DFT results

compound; theory; remark; result
P63/mmc Zr(0001) on Fm-3m Li2O(111), fit 2; r²SCAN+rVV10; this method failed a lab check: work of separation; work of separation (WoS) 0.758 J/m2
Nb(110) on a MgF2(100) substrate; r²SCAN+rVV10; this method failed a lab check: a work of adhesion's change between two substrates; "interfacial cleavage energy 0.670 J/m2; work of adhesion (limited to the metal's work of cohesion) 0.667 J/m2; equilibrium contact angle 137 °"
rhombohedral CaCO3(0001) with a hexagonal MoSe2(0001) overlayer; r²SCAN+rVV10; -; "work of separation (WoS) 0.237 J/m2; shortest film–substrate distance 2.94 Å; interface dipole potential -0.155 eV"
hexagonal ZnS(10-10) [4H polytype] with an orthorhombic V2MoO8(010) overlayer; r²SCAN+rVV10; -; "work of separation (WoS) 1.00 J/m2; shortest film–substrate distance 1.91 Å; interface dipole potential 0.470 eV"
monoclinic AlGa3N4(010) [wurtzite (11-20)] with a tetragonal Cu2ZnGeS4(001) overlayer; r²SCAN+rVV10; -; "work of separation (WoS) 1.26 J/m2; shortest film–substrate distance 1.94 Å; interface dipole potential -0.574 eV"
Fm-3m ThP(100) on Fm-3m Au(100); r²SCAN+rVV10; -; "work of separation (WoS) 2.08 J/m2; shortest film–substrate distance 3.24 Å; CPD -2.26 eV"
TiO2(112) [I41/amd] with a cubic Nb3Au(100) overlayer; r²SCAN+rVV10; this method failed a lab check: work of separation; work of separation (WoS) 2.56 J/m2
hexagonal Ru(0001) with an orthorhombic BaAg2(011) overlayer; r²SCAN+rVV10; -; "work of separation (WoS) 2.18 J/m2; shortest film–substrate distance 2.69 Å; CPD -2.79 eV"